Simulation summary

r2SCAN predicts that Zr6RuRh5 in Cmmm has a mean Bader basin volume (Zr) of 13.5 Å³, a mean Bader basin volume (Ru) of 21.7 Å³ and a mean Bader basin volume (Rh) of 21.7 Å³.
r2SCAN gives ordered Hf$_{0.5}$Ti$_{0.5}$Fe$_2$ in F$\bar{4}$3m a unscreened plasma energy of free electrons of 4.01 eV, a lowest plasmon of 9.47 eV, a plasmonic quality −ε1/ε2 at 633 nm of 0.05, a sunlight absorbed by an opaque piece of 40 %, a daylight through a 10 nm film of 15 % and a mean interband ε2 from 800 to 2500 nm of 34.
r2SCAN gives VPdPtAu in P4mm a mean spins with what they induce (V) of 1.77 μB.
r2SCAN predicts that Ta3Nb3B4 in Amm2 has a states at the Fermi level per eV per atom of its element (Ta 5d) of 0.26, a states at the Fermi level per eV per atom of its element (Nb 4d) of 0.38 and a states at the Fermi level per eV per atom of its element (B 2p) of 0.081.